* TaSi2 (P6222), Ca substituting for Si: r2SCAN net Bader charge of calcium 1.10 e, local magnetic moment on Ca 0 Bohr magnetons, defect relaxation volume 14.6 Å^3, shortest Ca-Si interatomic distance 2.70 Å, shortest Ca-Ta interatomic distance 2.78 Å
* HfC (Fm-3m), Ca diffusing by the vacancy mechanism, on Hf's site, paired with a vacancy of Hf: r2SCAN QTAIM (Bader) net atomic charge of Ca at the saddle point 1.30 e, m_Ca at the TS 0.08 Bohr magnetons, defect relaxation volume in the saddle-point configuration 11.4 Å^3, nearest calcium-carbon distance at the transition state 2.40 Å